Computed values

ZrCu₂Hg (Fm3̄m, No. 225) / MACE-MPA-0 (machine-learned potential) / volume per atom 16.5 Å³/atom
NiLi (Pm3̄m, No. 221) / MACE-MPA-0 (machine-learned potential) / volume per atom 11.4 Å³/atom